r²SCAN+rVV10 predicts that Li2PdF4 in No. 87 has a density of 3.76 g/cm³, an energy above competing phases of 85 meV/atom and a cohesive energy of 3.96 eV/atom. In experiments on BaSn(PO4)2 (C2/m), the optical gap is 3.65 eV (UV absorption edge, UV-Vis absorption). hybrid DFT (HSE06) predicts that BaSn(PO4)2 in C2/m has a theoretical least direct gap of 6.10 eV. DFT-PBE gives the NaTa3N5(110) surface in No. 63 a surface energy of 1.0 J/m2. hybrid DFT (HSE06) gives ZnBeSe2 in No. 122 a theoretical least direct gap of 3.58 eV. r²SCAN+U gives LiLa2FeO6 in No. 12 a volume of 11 Å³/atom. In experiments on SrO (Fm-3m), the bulk modulus is 91.2 GPa (adiabatic). DFT (r2SCAN) gives NaCl-type strontia a bulk modulus of 94 GPa. DFT (r2SCAN) gives ErNiSb in P4/nmm a density of 9.46 g/cm³ and a states at Fermi level of 0.26 per eV per atom. DFT (r2SCAN) predicts that the Sc2Au(101) surface in No. 62 has a work function of 3.6 eV.